r²SCAN gives CePaO4 in I41/amd a resistivity times mean free path along worst axis of 247 ×10⁻¹⁶ Ω m² and a spin polarisation of current of 97 %. r²SCAN predicts that Ge2 Pt1 Rh1 in Pmc21 has a resistivity times mean free path along worst axis of 49.7 ×10⁻¹⁶ Ω m². r²SCAN gives Zr6Sb2N in C2/m a resistivity times mean free path along worst axis of 48.2 ×10⁻¹⁶ Ω m². r²SCAN gives Y6InP2S3 in C2/m a resistivity times mean free path along worst axis of 34.6 ×10⁻¹⁶ Ω m². r²SCAN gives Ca2 Rh1 in C2/m a resistivity times mean free path along worst axis of 37.1 ×10⁻¹⁶ Ω m². r²SCAN predicts that Ga1 Hf1 Pt4 Zn2 in P4/mmm has a resistivity times mean free path along worst axis of 109 ×10⁻¹⁶ Ω m². r²SCAN predicts that B1 Pt2 Tm1 in P6222 has a resistivity times mean free path along worst axis of 71.9 ×10⁻¹⁶ Ω m². r2SCAN+rVV10 predicts that Ca2ScHfSb4 in P2/m has a resistivity times mean free path along worst axis of 67.9 ×10⁻¹⁶ Ω m². r²SCAN gives Co2 Ir1 Ru1 in I-4m2 a resistivity times mean free path along worst axis of 7.63 ×10⁻¹⁶ Ω m² and a spin polarisation of current of -15 %. r²SCAN gives Fe1 Mn3 Se6 in R3 a resistivity times mean free path along worst axis of 43.2 ×10⁻¹⁶ Ω m² and a spin polarisation of current of 100 %. r²SCAN gives In1 Zr4 in Imma a resistivity times mean free path along worst axis of 29.3 ×10⁻¹⁶ Ω m². r2SCAN+rVV10 gives K3 S4 Tl2 in C2/c a resistivity times mean free path along worst axis of 296 ×10⁻¹⁶ Ω m². r²SCAN gives Y2Au in Cmc21 a resistivity times mean free path along worst axis of 35.9 ×10⁻¹⁶ Ω m². r²SCAN predicts that Ag2 Mg4 Ni1 in R-3m has a resistivity times mean free path along worst axis of 16.0 ×10⁻¹⁶ Ω m². r²SCAN gives Ag1 Al1 Ba1 Sn2 in I-4m2 a resistivity times mean free path along worst axis of 54.3 ×10⁻¹⁶ Ω m². r²SCAN gives Mo3 Nb4 V2 in P-3m1 a resistivity times mean free path along worst axis of 9.35 ×10⁻¹⁶ Ω m² and a spin polarisation of current of 21 %. r²SCAN predicts that Ir2 Mg1 Pa2 in P4/mbm has a resistivity times mean free path along worst axis of 25.6 ×10⁻¹⁶ Ω m². r²SCAN gives Fe4 Ir1 Ni15 in P4/mmm a resistivity times mean free path along worst axis of 13.6 ×10⁻¹⁶ Ω m² and a spin polarisation of current of 70 %. r²SCAN predicts that Cr2 Mo2 V3 in C2/m has a resistivity times mean free path along worst axis of 16.8 ×10⁻¹⁶ Ω m². r²SCAN predicts that Ag5 Au2 Pd1 in Cm has a resistivity times mean free path along worst axis of 13.3 ×10⁻¹⁶ Ω m². r2SCAN+rVV10 predicts that Sb1 Si2 Te3 Y6 in C2/m has a resistivity times mean free path along worst axis of 49.7 ×10⁻¹⁶ Ω m². r²SCAN gives Cu4 Mg2 Y1 in I4/mmm a resistivity times mean free path along worst axis of 11.3 ×10⁻¹⁶ Ω m². r²SCAN predicts that Ag1 Au1 Pd1 in C2 has a resistivity times mean free path along worst axis of 13.1 ×10⁻¹⁶ Ω m². r²SCAN gives Sb3 Zn1 Zr5 in P63/mcm a resistivity times mean free path along worst axis of 30.5 ×10⁻¹⁶ Ω m².